First-principles data

PtS4Sn (#74), (110) face, slab thickness = 5.1 Å | PBEsol | surface energy σ 0.6 J/m²
AlF5Fe (#71), (100) face, slab thickness = 5.4 Å | SevenNet-l3i5 (machine-learned potential) | surface energy σ 0.7 J/m²
FeCoB2 (Pmn21), (100) surface, 9.0 Å film | PET-OMat-S (machine-learned potential) | surface energy σ 3.0 J/m²
Al5InSb6 (#157), (10-10) face, slab thickness = 13.1 Å | r2SCAN (remark: doubtful: it includes the strain energy of another functional's geometry) | surface energy σ 0.6 J/m²
CoFe3NiPd (#38), (010) face, slab thickness = 5.6 Å | PBE | surface energy σ 2.1 J/m²
TaW (Pm-3m), (110) surface, 9.2 Å film | WC (remark: doubtful: it includes the strain energy of another functional's geometry) | surface energy σ 3.1 J/m²
AsGaInP (#160), (11-20) face, slab thickness = 8.3 Å | r2SCAN (remark: doubtful: it includes the strain energy of another functional's geometry) | surface energy σ 0.7 J/m²
AuCuSn2 (#44), (010) face, slab thickness = 10.5 Å | PBEsol | surface energy σ 1.2 J/m²
CoGeNiSi (#26), (010) face, slab thickness = 11.6 Å | PBEsol | surface energy σ 2.4 J/m²
zinc-blende AlP, (110) face, slab thickness = 9.7 Å | PBEsol | surface energy σ 1.0 J/m²
InGaPSb (P3m1), (11-20) surface, 6.3 Å film | PBE (remark: doubtful: it includes the strain energy of another functional's geometry) | surface energy σ 0.4 J/m²
CaISbSr (#123), (110) face, slab thickness = 13.2 Å | r²SCAN+D3(BJ) | surface energy σ 0.4 J/m²
C2NbTa (#166), (10-10) face, slab thickness = 3.7 Å | vdW-DF-cx (remark: doubtful: it includes the strain energy of another functional's geometry) | surface energy σ 3.3 J/m²
NiAs-type CrSb (#194), (11-20) face, slab thickness = 8.0 Å | revPBE (remark: doubtful: it includes the strain energy of another functional's geometry) | surface energy σ 0.9 J/m²
GeTe4Zr (#36), (110) face, slab thickness = 7.7 Å | PBEsol | surface energy σ 0.6 J/m²
MoNbW (#42), (010) face, slab thickness = 11.4 Å | PET-OMat-S (machine-learned potential) | surface energy σ 2.7 J/m²
rock-salt HNi, (001) face, slab thickness = 9.2 Å | PBE (remark: doubtful: it includes the strain energy of another functional's geometry) | surface energy σ 1.4 J/m²
BiISe (#62), (010) face, slab thickness = 6.3 Å | PBE+D3(BJ) (remark: doubtful: it includes the strain energy of another functional's geometry) | surface energy σ 0.4 J/m²
Y3In2N5 (R-3m), (11-20) surface, 3.4 Å film | LDA (remark: doubtful: it includes the strain energy of another functional's geometry) | surface energy σ 1.7 J/m²
TiZr (#164), (10-10) face, slab thickness = 7.9 Å | PET-MAD-S 1.6 (machine-learned potential) | surface energy σ 1.9 J/m²
CoTa2 (#140), (101) face, slab thickness = 9.7 Å | PET-MAD-S 1.6 (machine-learned potential) | surface energy σ 3.0 J/m²
AlGaSb2 (#26), (010) face, slab thickness = 15.0 Å | PBEsol | surface energy σ 0.5 J/m²
B31 NiSi, (100) face, slab thickness = 7.7 Å | PBEsol | surface energy σ 2.4 J/m²
PdSn4 (#68), (110) face, slab thickness = 8.6 Å | PET-OMat-S (machine-learned potential) | surface energy σ 0.5 J/m²